Computed values

r²SCAN+U predicts that Li7Ni3O10 (C2/m) has a calculated density of 4.05 g/cc and an energy above the convex hull of competing phases of 51 meV per atom.